CaMg2N2 [P-3m1] by DFT-r2SCAN -> formation energy -1.0 eV/atom
monoclinic GaO4Zr [C2/m] by DFT-r2SCAN -> formation energy -2.7 eV/atom
tetragonal CMn6N2 [I4_1/amd] by r²SCAN+rVV10 -> lead of parallel spins over the best other order -129 meV per magnetic atom
tetragonal Cr2N3V3 [I4/mmm] by DFT-HSE06 -> computed band gap 0.0 eV
orthorhombic Ga5NiSiSr2 [Pmma] by DFT-r2SCAN -> formation energy -0.5 eV/atom
tetragonal Br8GeSb [P4_2/nnm] by r²SCAN+rVV10 -> volume 37 Å³/atom
Ba3Sr4La3Gd3NiTe12 [P1] by DFT-HSE06 -> computed band gap 0.0 eV
triclinic BLi3O8P2(101) surface [P-1] by DFT-r2SCAN -> ionization energy 6.8 eV
orthorhombic CaNi2P4 [Fddd] by DFT-r2SCAN -> volume 16 Å³/atom
trigonal AsCuSeTh [P3m1] by DFT-r2SCAN -> volume 24 Å³/atom
monoclinic S (sulfur) [C2/c], (041) slab by r²SCAN+D4 (remark: perhaps lowered by a distortion) -> surface energy 0.0 J/m2
tetragonal Mn2O8Si3 [P-4] by r²SCAN+U -> computed band gap 1.9 eV